DFT (r2SCAN) run on Sc4RhAg3 (space group P4/mmm, No. 123) finished: reflectance at 450 nm = 33 %, reflectance at 550 nm = 34 %, reflectance at 633 nm = 46 %, reflectance at 650 nm = 48 %
DFT (r2SCAN) run on Nb5Ga3 (space group I4/mcm) finished: first-neighbor distance r(Ga–Ga) = 2.53 Å, first-neighbor distance r(Nb–Nb) = 2.53 Å, Nb–Ga nearest-neighbor distance = 2.72 Å
DFT (r2SCAN) run on ScRu2Al (space group P4/mmm, No. 123) finished: elastic constant C11 = 281 GPa, elastic constant C12 = 135 GPa, elastic constant C13 = 133 GPa, elastic constant C33 = 273 GPa, elastic constant C44 = 86.8 GPa, elastic constant C66 = 79.1 GPa
r2SCAN+U shifted to the HSE06 gap run on Cs4Ni3O6 (space group P-1, No. 2) finished: refractive index in the long-wavelength limit = 1.98, clamped-ion dielectric permittivity ε(∞) = 3.93, refractive index at 589 nm = 2.24, birefringence in the long-wavelength limit = 0.422, optical anisotropy Δn (589 nm) = 0.917, photon energy hν at the 1 per micron onset of direct absorption = 2.15 eV